Simulation summary

Within r2SCAN, by a search for non-collinear orders, MnNi2 in I41/amd is found to have a net magnetic moment (non-collinear calculation) of 2.65 μB per formula unit.

ferric oxide in Ia-3 was studied in r2SCAN+U, by a search for non-collinear orders, where its net magnetic moment (non-collinear calculation) equals 0.00 μB per formula unit.

Within r2SCAN+U, by a search for non-collinear orders, nickel ferrite in P4122 is found to have a net magnetic moment (non-collinear calculation) of 2.00 μB per formula unit.

NiMnSi2 in P21 was studied in r2SCAN, by a search for non-collinear orders, where its net magnetic moment (non-collinear calculation) equals 0.00 μB per formula unit.

Within r2SCAN+U, by a search for non-collinear orders, beta-BiFeO3 in Pnma is found to have a net magnetic moment (non-collinear calculation) of 0.00 μB per formula unit.

IrMn3Hf2 in R-3m was studied in r2SCAN, by a search for non-collinear orders, where its net magnetic moment (non-collinear calculation) equals 2.81 μB per formula unit.

Bi2FeO6 in P321 was studied in r2SCAN+U, by a search for non-collinear orders, where its net magnetic moment (non-collinear calculation) equals 4.49 μB per formula unit.

Within r2SCAN, by a search for non-collinear orders, B2 ZnMn in Pm-3m is found to have a net magnetic moment (non-collinear calculation) of 2.29 μB per formula unit.

Mn3W2Si in P63/mmc was studied in r2SCAN, by a search for non-collinear orders, where its net magnetic moment (non-collinear calculation) equals 0.00 μB per formula unit.

MnMgN2 in R-3m was studied in r2SCAN, by a search for non-collinear orders, where its net magnetic moment (non-collinear calculation) equals 0.00 μB per formula unit.